First-principles data

## clean Au(111), ordered monolayer of the phosphonic acid C6H2F5O3P (R-PO(OH)2 → RPO3H* + ½ H2, R = pentafluorophenyl), 2-molecule cell, 3.92 molecules/nm²
rev-vdW-DF2 results
remark: not checked against measurements; without the herringbone reconstruction
per-molecule reaction energy ΔE_r (from the uncoated surface and gaseous reactant, ΔE_r < 0 favorable): -0.79 eV
reaction energy per unit area relative to the uncoated surface and gas-phase molecules (negative = favorable): -3.1 eV/nm²
φ (uncoated substrate): 5.49 eV

## gas-phase protolysis Hf(N(CH3)2)3Cp + HCOOH → Hf(N(CH3)2)3(HCOO) + CpH
transition-state theory with Eckart tunneling on PW6B95-D3(BJ)//ωB97X-D3(BJ) results
remark: the same calculation in ωB97M-V missed its lab check on rates; part of the path wasn't followed, so the barrier may be higher
log10 of the high-pressure-limit rate constant (cm³ molecule⁻¹ s⁻¹) at 100 °C: -22.9
log10 of the high-pressure-limit rate constant (cm³ molecule⁻¹ s⁻¹) at 200 °C: -21.4
log10 of the high-pressure-limit rate constant (cm³ molecule⁻¹ s⁻¹) at 300 °C: -20.3
log10 of the high-pressure-limit rate constant (cm³ molecule⁻¹ s⁻¹) at 400 °C: -19.5

## second transition state in the aqueous oxidation of the Si-Si bond of SiF-Si at a corner of a ten-atom cage cut from silicon and capped with H, as on a (111) face (a cluster model of silicon) by H2O2 with NH3, 3 further explicit waters, etchant at 1 mol/L, its parts already together, multistep oxidation; at this point: Si-O forms, Si-Si breaks, O-O breaks and H transfer
ωB97M-V/SMD//B3LYP-D4 results
Wiberg index of the scissile Si–Si bond to the leaving group: 0.66
q_IAO(central Si): 0.81 e
leaving-silicon IAO charge: 0.16 e

## gaseous CF3COF, name: trifluoroacetyl fluoride
binary-encounter-Bethe (BEB) theory on G0W0 levels//ωB97X-D3(BJ) results
remark: this method missed its lab check
total electron ionization (EI) cross-section maximum: 8.70 Å²

## rutile SnO2 in P42/mnm, Fe on Sn's site, in its lowest form at each charge
hybrid DFT (HSE06) results
remark: the supercell may bias an open shell's anisotropy; not checked against measurements
ΔE_form at ε_vol = -1.5% (hydrostatic), q = +1, E_F at VBM: -192 meV
ΔE_form at ε_vol = +1.5% (hydrostatic), q = +1, E_F at VBM: 176 meV
change in defect formation energy at -2% biaxial strain in the (001) plane for charge state +1, with the Fermi level at the VBM: -296 meV
change in defect formation energy at +2% biaxial strain in the (001) plane for charge state +1, with the Fermi level at the VBM: 194 meV
formation energy relative to the unstrained crystal at -1% strain under [100] uniaxial stress, charge +1, Fermi energy at the valence band edge: -29 meV
formation energy relative to the unstrained crystal at +1% strain under [100] uniaxial stress, charge +1, Fermi energy at the valence band edge: 23 meV

## gallium monoarsenide (GaAs), Cr replacing Ga, charge 0, spin 3/2, about C3v symmetry, nucleus: As with 4 Ga at 2.45 Å, 6.14 Å from the atom with the most spin, mean of 3 alike
hybrid DFT (HSE06) results
remark: the isotropic part lacks core polarization; in a test radical the isotropic part was over 25% off the all-electron value
principal HFCC A(⁷⁵As), smallest in magnitude: 6.66 MHz
intermediate-magnitude principal value of the ⁷⁵As hyperfine tensor: 7.12 MHz
largest-magnitude principal value of the ⁷⁵As hyperfine tensor: 7.70 MHz

## aminated monoclinic HfO2(001), with 3.8 bridging NH2 and 3.8 bridging OH per nm², C atom (bonded to O and 2 C; one of 2 alike) of intact adsorbed acetylacetone (enol), coverage 0.95 per nm²
r2SCAN on r2SCAN+rVV10 geometries results
remark: the surface is metastable, as it has a lower form; at best metastable, as a reacted form is lower
atoms-in-molecules (AIM) charge on C in the ground state: 0.49 e

## 4H-SiC(0001), with one H on each top Si atom, after adsorbing 6.1 HCl per nm², 0.98 nm² cell
rev-vdW-DF2//r2SCAN+rVV10 results
remark: a rebuilt layer, which a real surface needn't reach; on the hexagonally stacked one of this polytype's two terraces; r2SCAN+rVV10 missed its lab check on level shifts
ΔE_vac vs. the unmodified surface (referenced to the potential deep in the slab): 0.48 eV

## amorphous In-Ga-Zn oxide (In:Ga:Zn = 2:1:2), O atom (neighbours Ga at 1.88 Å (which has 4 O), In at 2.06 Å (5 O), In at 2.30 Å (6 O); 2.24 Å from the defect) at an O vacancy (charge +2; the missing O was bonded to 2 In and 1 Ga; nearest metals Ga at 2.0 Å, In at 2.2 Å, In at 2.5 Å, Ga at 3.3 Å and Zn at 3.6 Å)
LAK on r2SCAN geometries results
remark: such values missed their lab check; a learned potential made the glass; includes a lasting rearrangement of the glass
¹⁷O quadrupole coupling constant (C_Q): 2.51 MHz
η (EFG): 0.13

## α-cristobalite SiO2(101) with 4.9 single silanols per nm², loss peak (mostly the scissor of OH2 bonded to La) in the infrared difference spectrum (after less before, reacting groups only, field normal to the surface, 20 cm-1 line width) of the step La-O-H* + HfCl4 → La-O-HfCl3* + HCl (earlier: LaCp3 binds at O-H and loses Cp as CpH, then H2O replaces the grafted group's Cp with OH, releasing CpH (twice)), 1.6 nm² cell
r2SCAN+rVV10 results
remark: not checked against measurements; other bonds also changed, which the equation doesn't show; the product may have lower forms
integrated IR intensity of a single line as high as the loss peak, per cell: 36 km/mol

## aqueous hydrolysis of the germanium model compound Ge(GeH3)(OH)2-GeH3 at the Ge-Ge bond, associative mechanism, in pure water, 4 extra water molecules treated explicitly
r2SCAN-D4/SMD//B3LYP-D4 results
remark: this method missed its lab check; ωB97M-V's barriers for Ge and SiGe are far above those from measured etch rates
Gibbs free energy barrier at 25 °C (largest rise from the reactants or any preceding minimum): 117.6 kJ mol⁻¹
log10 of the per-bond transition state theory rate in s⁻¹ at 25 °C in pure H2O: -7.8

## tetragonal germanium(IV) oxide, As replacing Ge, charge 0, spin 1/2, about D2h symmetry, nucleus: As with 6 O at 1.93 to 1.96 Å, part of the defect and with the most spin
PBEsol on HSE06 geometries results
remark: this charge is never the stable one
N↑ − N↓ in the atom's Voronoi cell: 0.230 electrons